Computed values

Calculations on Hf₅TaAg₂ (P4̄m2) with r2SCAN+SOC (remark: doubtful: it includes the strain energy of another functional's geometry) yield a ΔE_mix vs. Pm3̄n Ta₃Ag and Pm3̄n Hf₃Ag of -4.010 meV atom⁻¹.